Compound; Space group; System; Method; Remark; Result
CrCo3; Pm-3m; W substituting for Cr, 1 in 8; PBEsol+DMFT; -; "largest lasting magnetic moment of any d shell in the paramagnetic regime 0.609 μB; maximum short-time (τ = 0) d-shell moment 2.130 μB"
Ru3Sc3Ge2Si(10-10) slab; P-62m; 6.0 Å slab; PBEsol+DMFT; -; "largest lasting magnetic moment of any d shell in the paramagnetic regime 0.181 μB; maximum short-time (τ = 0) d-shell moment 1.467 μB; quasiparticle mass renormalisation 1.129"
Pt7Ni; Fm-3m; Co substituting for Ni, 1 in 4; PBEsol+DMFT; -; "largest lasting magnetic moment of any d shell in the paramagnetic regime 1.898 μB; maximum short-time (τ = 0) d-shell moment 2.002 μB"
CuCo6(001) slab; C2/m; 7.3 Å slab; PBEsol+DMFT; -; "largest lasting magnetic moment of any d shell in the paramagnetic regime 1.247 μB; maximum short-time (τ = 0) d-shell moment 1.752 μB; quasiparticle mass renormalisation 3.092"
manganese aluminum (MnAl); Pmma; (100) slab, 8.5 Å slab; PBEsol+DMFT; -; "largest lasting magnetic moment of any d shell in the paramagnetic regime 2.819 μB; maximum short-time (τ = 0) d-shell moment 3.147 μB"
Al2MnV; P4/mmm; neutral Mn on the vanadium site, calculated in a cell of 32 atoms; PBEsol+DMFT; -; "largest lasting magnetic moment of any d shell in the paramagnetic regime 2.703 μB; maximum short-time (τ = 0) d-shell moment 3.059 μB"
Ru2ZrBa3O9; P63/mmc; Mn replacing Ru, site fraction 1/4; PBEsol+DMFT; -; "largest lasting magnetic moment of any d shell in the paramagnetic regime 2.935 μB; maximum short-time (τ = 0) d-shell moment 3.146 μB"
Al3NiLa3Ge2; P-62m; -; PBEsol+DMFT; -; "largest lasting magnetic moment of any d shell in the paramagnetic regime 0.094 μB; maximum short-time (τ = 0) d-shell moment 1.021 μB; quasiparticle mass renormalisation 1.093"
In2Rh(101) slab; I4/mcm; 4.3 Å slab; PBEsol+DMFT; -; "largest lasting magnetic moment of any d shell in the paramagnetic regime 0.044 μB; maximum short-time (τ = 0) d-shell moment 1.133 μB"
Co7Nb2(001) slab; C2/m; 11.7 Å slab; PBEsol+DMFT; -; "largest lasting magnetic moment of any d shell in the paramagnetic regime 0.750 μB; maximum short-time (τ = 0) d-shell moment 1.777 μB; quasiparticle mass renormalisation 1.820"
Fe11Si5; Pm-3m; -; PBEsol+DMFT; -; "largest lasting magnetic moment of any d shell in the paramagnetic regime 2.370 μB; maximum short-time (τ = 0) d-shell moment 2.626 μB"
TcNa4O5; I4; -; PBEsol+DMFT; -; "largest lasting magnetic moment of any d shell in the paramagnetic regime 0.845 μB; maximum short-time (τ = 0) d-shell moment 1.750 μB"
SnCoCu4SiS7; P1; -; PBEsol+DMFT; not the ground state; "largest lasting magnetic moment of any d shell in the paramagnetic regime 2.787 μB; maximum short-time (τ = 0) d-shell moment 2.842 μB"
FeAs; -; (001) film, about 9 Å thick, with Bi for the outermost As; PBEsol+DMFT; -; "largest lasting magnetic moment of any d shell in the paramagnetic regime 1.889 μB; maximum short-time (τ = 0) d-shell moment 2.315 μB"
SnTi3; Pm-3m; Zn replacing Sn, 25% Zn-doped; PBEsol+DMFT; -; "largest lasting magnetic moment of any d shell in the paramagnetic regime 0.305 μB; maximum short-time (τ = 0) d-shell moment 1.704 μB"
A15 PtNb3; -; Pd replacing Nb, site fraction 1/24; PBEsol+DMFT; -; "largest lasting magnetic moment of any d shell in the paramagnetic regime 0.182 μB; maximum short-time (τ = 0) d-shell moment 1.755 μB"